Simulation summary

With DFT (PBEsol), we obtain for FeMo₄Nb₅ (P4/mmm) a formation enthalpy of -0.10 eV/atom.

Calculations on NbMoAgAl5 (Pmm2) with r2SCAN meta-GGA yield a formation enthalpy of -0.29 eV/atom.

Calculations on Cs₂SeCl₂Br₄ (I4/mmm) with HSE06 hybrid DFT yield a formation enthalpy of -1.09 eV/atom.

With HSE06 hybrid DFT, we obtain for Pb2Ti2O5 (P4/mmm) a formation enthalpy of -2.07 eV/atom.

Calculations on Pb₃STe₂ (P3m1) with DFT-LDA (remark: doubtful) yield a formation enthalpy of -0.29 eV/atom.

Calculations on NiPtSi (P4/nmm) with WC (remark: doubtful: it includes the strain energy of another functional's geometry) yield a formation enthalpy of -0.68 eV/atom.

With r2SCAN meta-GGA, we obtain for Sn5Se7 (P-3m1) (remark: doubtful: it includes the strain energy of another functional's geometry) a formation enthalpy of -0.41 eV/atom.

Calculations on C₁₀H₁₀Br₆IN₂P (C2/m) with r2SCAN+D3(BJ) yield a formation enthalpy of -0.17 eV/atom.

Calculations on Sn₂AuPdCu₂ (P4/nmm) with PET-OMat-S (machine-learned potential) yield a formation enthalpy of -0.18 eV/atom.

With rev-vdW-DF2, we obtain for VHf₂S₂Se₄ (Cm) a formation enthalpy of -1.20 eV/atom.

Calculations on CuCo₃LuC (P6/mmm) with MS-PBEl (remark: doubtful: it includes the strain energy of another functional's geometry) yield a formation enthalpy of -0.16 eV/atom.

With SevenNet-l3i5 (machine-learned potential), we obtain for MnCrW₂ (Fm3̄m) a formation enthalpy of -0.01 eV/atom.

With DFT (PBEsol), we obtain for CoRh₂Si (I4/mmm) a formation enthalpy of -0.44 eV/atom.

Calculations on PdCoSi₂ (P2₁) with r2SCAN meta-GGA yield a formation enthalpy of -0.32 eV/atom.

With DFT-LDA, we obtain for Sc₄SrBaO₈ (P3̄1m) a formation enthalpy of -3.52 eV/atom.

Calculations on Cu₄PtSr (P6̄m2) with DFT (PBEsol) yield a formation enthalpy of -0.22 eV/atom.

Calculations on Ca2Cu3AlGa4 (P-4m2) with optB88-vdW (remark: doubtful: it includes the strain energy of another functional's geometry) yield a formation enthalpy of -0.37 eV/atom.

With PET-OMat-S (machine-learned potential), we obtain for AgCu8 (P-31m) a formation enthalpy of 0.05 eV/atom.

With optB86b-vdW, we obtain for Pt₅MgP (P4/mmm) (remark: doubtful: it includes the strain energy of another functional's geometry) a formation enthalpy of -0.57 eV/atom.

With PET-MAD-S 1.6 (machine-learned potential), we obtain for In₅AlP₆ (P31m) a formation enthalpy of -0.42 eV/atom.

With r2SCAN meta-GGA, we obtain for CdZn3O4 (P-4m2) a formation enthalpy of -1.52 eV/atom.

With MACE-MPA-0 (machine-learned potential), we obtain for Cu₄Sc₃ (I4/mmm) a formation enthalpy of -0.20 eV/atom.

Calculations on NiAg₉Ta₂ (I4/mmm) (I4/mmm order with 56% unlike pairs) with MACE-MPA-0 (machine-learned potential) yield a formation enthalpy of 0.31 eV/atom.

Calculations on ScSbRu₂O₆ (C2/m) with DFT-LDA (remark: doubtful: it includes the strain energy of another functional's geometry) yield a formation enthalpy of -1.53 eV/atom.